Calculated properties

At the PBE level, HfIrAu in P63/mmc shows a D_calc of 17.61 g/cm^3, a cohesive energy of the solid of 6.17 eV per atom and a D(E_F) of 0.54 per eV per atom.

According to vdW-DF3-opt2, HoAu₆ in R3̄, no. 148 has a D_calc of 17.32 g/cm^3 and a D(E_F) of 0.305 per eV per atom.

According to r2SCAN, CsCaBi in Pnma has a D_calc of 5.04 g/cm^3, an E_compound − E_competing phases of 67 meV per atom and a cohesive energy of the solid of 2.54 eV per atom.

According to r2SCAN, NpTe (neptunium monotelluride) in Fm3̄m, no. 225 has a D_calc of 9.63 g/cm^3, a cohesive energy of the solid of 4.65 eV per atom and a D(E_F) of 0.83 per eV per atom.

At the r2SCAN+rVV10 level, anti-CdCl2-type diyttrium carbide shows a D_calc of 4.58 g/cm^3, an E_compound − E_competing phases of -66 meV per atom, a cohesive energy of the solid of 5.89 eV per atom and a D(E_F) of 0.41 per eV per atom.

According to r2SCAN, Li₅EuPb₂ in P4/mmm, no. 123 has a D_calc of 5.93 g/cm^3, an E_compound − E_competing phases of 2 meV per atom, a cohesive energy of the solid of 2.41 eV per atom and a D(E_F) of 0.37 per eV per atom.

At the r2SCAN+U level, LaNiReO₆ in P2₁/m, no. 11 shows a D_calc of 6.87 g/cm^3 and an E_compound − E_competing phases of -13 meV per atom.

At the r2SCAN level, CrB-type scandium monosilicide shows a D_calc of 3.35 g/cm^3, an E_compound − E_competing phases of -92 meV per atom, a cohesive energy of the solid of 5.22 eV per atom and a D(E_F) of 0.49 per eV per atom. Experimentally, it has a density of 3.363 g/cm³ (X-ray).

At the r2SCAN+rVV10 level, CsPb₂Br₅ in Cmmm, no. 65 shows a D_calc of 5.13 g/cm^3, an E_compound − E_competing phases of 67 meV per atom and a cohesive energy of the solid of 3.08 eV per atom.

At the r2SCAN level, EuPtGe in P2₁3, no. 198 shows a D_calc of 9.99 g/cm^3, an E_compound − E_competing phases of -71 meV per atom, a cohesive energy of the solid of 4.93 eV per atom and a D(E_F) of 0.46 per eV per atom.

At the r2SCAN+U level, FeVMoO₇ in R3, no. 146 shows a D_calc of 3.00 g/cm^3 and an E_compound − E_competing phases of 6 meV per atom.

According to PBEsol, LiGeBO₄ in I4̄, no. 82 has a D_calc of 3.65 g/cm^3.

At the r2SCAN+rVV10 level, GaAlPoTe₄ in I4̄, no. 82 shows a D_calc of 5.99 g/cm^3, an E_compound − E_competing phases of -29 meV per atom and a cohesive energy of the solid of 3.11 eV per atom.

According to r2SCAN+rVV10, GaCrTe3 in R3m has a D_calc of 5.86 g/cm^3, an E_compound − E_competing phases of 8 meV per atom and a cohesive energy of the solid of 3.27 eV per atom.

According to r2SCAN, RuOF₂ in C2/c, no. 15 has a D_calc of 5.17 g/cm^3, an E_compound − E_competing phases of 4 meV per atom and a cohesive energy of the solid of 4.38 eV per atom.

According to r2SCAN, GdBeSi in P6̄m2, no. 187 has a D_calc of 5.98 g/cm^3, an E_compound − E_competing phases of 5 meV per atom, a cohesive energy of the solid of 4.82 eV per atom and a D(E_F) of 0.48 per eV per atom.

According to r2SCAN, MnNbO4 in I-4m2 has a D_calc of 5.04 g/cm^3 and a cohesive energy of the solid of 5.84 eV per atom. As measured, MnNbO4 (rutile, P42/mnm) has a density of 5.02 g/cm³ (293 K, pycnometry).

According to r2SCAN, Na₃GaSnO₅ in Pna2₁, no. 33 has a D_calc of 3.87 g/cm^3, an E_compound − E_competing phases of 127 meV per atom and a cohesive energy of the solid of 4.21 eV per atom.

According to r2SCAN+U, tavorite-type Fe(SO4)(OH) in C2/c has a D_calc of 3.29 g/cm^3.

According to PBEsol, VCrAs₂ in Pmn2₁, no. 31 has a D_calc of 7.37 g/cm^3 and a D(E_F) of 0.68 per eV per atom.

According to r2SCAN, Rb₂NaMoF₆ in Fm3̄m, no. 225 has a D_calc of 4.22 g/cm^3 and a cohesive energy of the solid of 4.29 eV per atom. In the lab, it shows a density of 4.13 g/cm³ (elpasolite, powder).

At the r2SCAN level, Mn₂V₂O₇ (manganese pyrovanadate) in C2/m, no. 12 shows a D_calc of 2.19 g/cm^3, an E_compound − E_competing phases of 79 meV per atom and a cohesive energy of the solid of 5.59 eV per atom. As measured, Mn2V2O7 (thortveitite type, C2/m) has a density of 3.79 g/cm³ (pycnometry).

According to r2SCAN, Lu₃InC in Pm3̄m, no. 221 has a D_calc of 10.07 g/cm^3, an E_compound − E_competing phases of -196 meV per atom, a cohesive energy of the solid of 5.31 eV per atom and a D(E_F) of 0.07 per eV per atom.

At the r2SCAN+U level, Ni₃O₂(BO₃) in P2/m, no. 10 shows a D_calc of 5.40 g/cm^3, an E_compound − E_competing phases of -29 meV per atom and a D(E_F) of 0.26 per eV per atom.